DFT results

| Compound | Space group | Case | Theory | Remark | Result | observed |
|---|---|---|---|---|---|---|
| AlGa2PAs2 | No. 156 | (11-20)-plane biaxial strain: -1.5% | r2SCAN | - | lowest q = 0 optical phonon frequency ν_opt (minus sign if imaginary) 58.78 cm^-1; one-third of the trace of the high-frequency dielectric tensor 9.607; directionally averaged long-wavelength refractive index 3.099 | - |
| Al2AgTi | No. 156 | at the lattice parameters of TiNiAl2 | r2SCAN | - | density of states N(E) averaged over approximately E_F ± 0.2 eV 0.831 states/eV per atom | - |
| rhombohedral BiFeO3 | R3c | - | revPBE | not the ground state | density of states N(E) averaged over approximately E_F ± 0.2 eV 0.596 states/eV per atom; electron spin polarization in an energy window around E_F -58.73 %; maximum site-projected spin moment 3.306 Bohr magnetons | ordered moment 3.7 μB (perovskite, for Fe, neutron diffraction) |
| InCu7O4 | C2/m | - | PBE | - | reciprocal of the direction-averaged inverse hole effective mass 1.393 m₀ | - |
| MoWN2 | P-6m2 | P-6m2 order with 8% unlike pairs | r2SCAN | - | volume 10.2 Å3/atom | - |
| WTi4C5 | R-3m | - | PBE | - | volume 10.2 Å3/atom | - |
| beta-pyrochlore W2CsO6 | - | - | PBE | - | formation energy from the elements -2.17 eV per atom | - |
| SnGe6Pb | Pm | - | PBE | - | shortest bond length from Pb to its first coordination sphere 2.699 Å; maximum distance from Pb to its first-shell neighbors 2.752 Å | - |
| WPI | P-6m2 | at 2 GPa | PBE+D3(BJ) | - | computed band gap E_g 0.00 eV | - |
| AlGa2LuO6 | No. 146 | at the lattice parameters of ScGa2AlO6 | PBE | - | electron effective mass m* 0.34 m₀ | - |
| ordered Ga0.25Al0.75P0.5As0.5 | No. 160 | - | PBE+D3 | - | volume 21.9 Å3/atom | - |
| Ag3Cu2NiSn2 | Amm2 | - | PET-OMat-S (machine-learned potential) | - | bulk modulus K 89 GPa | - |